Computed values

Crystal & Space group & System & Method & Remark & Electron effective mass [electron masses] \\
\hline
Al2AsP & P3m1 & 2 + 2 superlattice & PBEsol & - & 0.36 \\
Cs$_{2}$SnBr$_{3}$Cl$_{3}$ & #160 & SL with (m, n) = (1, 1) & MS2 & - & 0.51 \\
ferroelectric lithium tantalate & - & - & GLLB-SC & doubtful & 1.24 \\
SnGeSeS & #6 & - & rVV10 & - & 0.31 \\
CsSnClBr$_{2}$ & #47 & - & PBEsol & doubtful & 0.96 \\
Ge$_{2}$SeS & #26 & - & r2SCAN & - & 0.25 \\
RbNbO3 & P4mm & - & SCAN & doubtful & 0.53 \\
Ca$_{4}$AsPO & #107 & SL with (m, n) = (3, 3) & PW91 & - & 0.28 \\
Mg4S2TeSe & R3m & 1 + 1 superlattice & PBEsol & - & 0.22 \\
Al$_{2}$AsPS$_{4}$Se$_{4}$ & #3 & SL with (m, n) = (1, 1) & PBE+D3(BJ) & - & 0.69 \\
BaSrCl$_{4}$ & #123 & SL with (m, n) = (1, 1) & PBE & - & 0.49 \\
AlGaN$_{2}$ & #115 & SL with (m, n) = (3, 3) & r2SCAN & - & 0.27 \\